| Crystal | Space group | System | Method | Remark | Result |
|---|---|---|---|---|---|
| bare monoclinic HfO2(-111) | - | reaction Ta(NMe2)5 → Ta(NMe2)4* + NMe2* (dissociative adsorption), lateral cell area of 1.31 nm² | rev-vdW-DF2//r2SCAN+rVV10 | not checked against measurements | adsorption energy before reaction (negative if bound) -1.66 eV; reaction energy (from the separated reactants to the product) -1.64 eV; reaction energy (from the separated reactants to the product, at the best site found) -2.79 eV |
| alpha-Al2O3 | - | O_{i}-Si_{Al} associate, charge -3, atom: O with 4 Al at 1.77 to 2.02 Å and 3 O at 2.15 to 2.30 Å, part of the defect | DFT-r2SCAN | - | Bader charge of O (ground state) -1.65 e; change in the Bader charge of O (from the perfect crystal) 0.02 e |
| non-crystalline GeSe2 | - | reaction Se-Se + HCl → Se-Cl + H-Se of one molecule with one Se-Se bond, at one 2.35 Å bond picked as typical, with the attacked Se bonded to 1 Se and 1 Ge, and the leaving Se to 1 Se and 1 Ge at an angle of 99° to the bond, with the molecule beside it, before it reacts | r2SCAN+rVV10 | a learned potential made the glass | Bader charge of the attacked Se -0.25 e; Bader charge of the leaving Se -0.20 e; Bader charge of the molecule's Cl -0.39 e; Bader charge of the transferred H 0.31 e |
| ordered Hf0.5Zr0.5O2 | Pc | C_{O}-Al_{Zr} associate, polar orthorhombic phase, Hf and Zr in alternate (001) planes, charge +3, at a 3-fold site of O, C1 symmetry, local vibrational mode: the highest of 3 | RPBE at r2SCAN's lattice | its lab check passed, but had no case like this | harmonic wavenumber 1334 cm-1 |
| In_Zn at the 180° (21-30) domain wall in wurtzite ZnO | - | IDB* model, kink interval 2½ cells, step mechanism: kink motion, charge: +1, wall area per defect: 89 Å² | r2SCAN+rVV10 | not checked against measurements; uncorrected for its images' field, which can attract the wall | binding energy to the wall (positive if they attract) 0.034 eV; size of its energy difference between the two domains 0.000 eV |
| aqueous-phase acidic hydrolysis of the silicon–nitrogen bond by H3O⁺ in silicon nitride modeled as the Si(OH)3-NHSi(NH2)3 cluster | - | 3 extra explicit H2O, [etchant] = 1 M, associative pathway | ωB97M-V/C-PCM//B3LYP-D4 | this method missed its lab check; ωB97M-V's Si-N barriers are far below those from measured etch rates | Gibbs energy barrier at 25 °C (largest rise from the reactants or any minimum reached first) 53.7 kJ/mol; log10 of the Eyring rate per bond in s⁻¹ (25 °C, 1 mol/L of etchant) 3.4 |
| SiH3Cl* dissociation to SiH3* + Cl* on the (112) face of Si-terminated tetragonal MoSi2 carrying 4.0 N(CH3)2 per nm² | - | lateral cell area: 1.24 nm² | harmonic transition-state theory on RPBE//rev-vdW-DF2 | an adsorbed state may be short-lived; the barrier may be too low, as DFT didn't follow the whole path | log10 of the backward rate constant in s⁻¹ (300 °C, per site at unit coverages) -1.7 |
| (0001) surface of β-Si3N4 with OH and NH coverages of 6.0 and 6.0 nm⁻² | - | ordered monolayer of the silanetriol C12H25F3O3Si (O-H* + R-Si(OH)3 → O-Si(OH)2R* + H2O, R = 12,12,12-trifluorododecyl), grafting density 2 molecules/nm², 1 per simulation cell | rev-vdW-DF2 | this kind of calculation missed its lab check; the silanes aren't cross-linked | monolayer thickness (from the uncoated surface's top atom to the molecules', not counting H) 8.4 Å |
| second transition-state structure of F⁻-induced Si-N bond rupture in aqueous Si(NH2)3-NH2 (Si₃N₄ cluster) | - | 2 further explicit waters, etchant at 1 mol/L, associative path; at this point: H transfer | B3LYP-D4/C-PCM | - | Si-N distance (bond to the leaving group) 1.906 Å; magnitude of the imaginary frequency 1011 cm-1 |
| Li-substituted ZnTe (F-43m, 3.12% Li occupancy on the Zn site, 5.6×10²⁰ cm⁻³) | - | periodic impurity array (q = 0), undoped r2SCAN+rVV10 latt. params., w/o SOC | DFT-r2SCAN | the same calculation in HSE06 missed its lab check | calculated change in the band gap on doping (between the host-like band edges) 0.026 eV |
| the reaction Al(C2H5)(Cp)* → Al(Cp)* + C2H5* on Al/Ru-terminated RuAl(110) | - | - | harmonic transition-state theory on rev-vdW-DF2 | this method missed its lab check on barriers; an adsorbate's ring lies on the surface, and has nearly left its metal | log10 of the forward rate constant in s⁻¹ (200 °C) 7.0; log10 of the forward rate constant in s⁻¹ (300 °C) 7.8; log10 of the forward rate constant in s⁻¹ (400 °C) 8.4; log10 of the backward rate constant in s⁻¹ (300 °C, per site at unit coverages) 10.1 |
| α-cristobalite SiO2(101) with 4.9 single silanols per nm² | - | gain peak (mostly the symmetric C-H stretch of CH3 bonded to Si) in the infrared difference spectrum (after less before, reacting groups only, field normal to the surface, 20 cm-1 line width) of the step O-H* + SiMe3(NMe2) → O-SiMe3* + HNMe2, 1.6 nm² cell | r2SCAN+rVV10 | such values missed their lab check in r2SCAN+rVV10; the product may have lower forms | harmonic wavenumber 3012 cm-1 |
| the reaction Zn(C2H5)2* → Zn(C2H5)* + C2H5* on Mo(110) precovered with 5.3 Br per nm² | - | 1.12 nm² cell | harmonic transition-state theory on optB88-vdW//rev-vdW-DF2 | the same calculation in rev-vdW-DF2 missed its lab check on clean surfaces' barriers; the layer rearranges into a higher form than its reference, and a lower one may exist; may be too fast, as any rise to the separated fragments isn't counted | log10 of the forward rate constant in s⁻¹ (200 °C) 12.2; log10 of the forward rate constant in s⁻¹ (300 °C) 12.3; log10 of the forward rate constant in s⁻¹ (400 °C) 12.4; log10 of the reaction probability per collision from the gas (300 °C, if the layer doesn't block it) 0.0 |
| gaseous Zr(OH)3 | - | name: trihydroxozirconium | binary-encounter-Bethe (BEB) theory on G0W0 levels//ωB97X-D3(BJ) | not checked against measurements | peak total electron-impact ionization cross section 11.6 Å²; electron energy at the peak of the ionization cross section 82 eV |
| homogeneous gas reaction in which TaH3I2 and SiH4 swap ligands to yield TaH4I and SiH3I | - | - | PW6B95-D3(BJ)//ωB97X-D3(BJ) | not checked against measurements; the saddle lies below the separated products | activation enthalpy at 298 K (from separated reactants, singlet path) 36.7 kJ/mol |
| 4H-SiC | P6_3mc | Pt_{i}, 4H structure, charge-neutral | DFT-HSE06 | from a small supercell, whose images affect the defect strongly | on-site force constant of Pt (softest direction) 13.6 eV/Å²; on-site force constant of Pt (intermediate direction) 32.6 eV/Å²; on-site force constant of Pt (stiffest direction) 51.2 eV/Å² |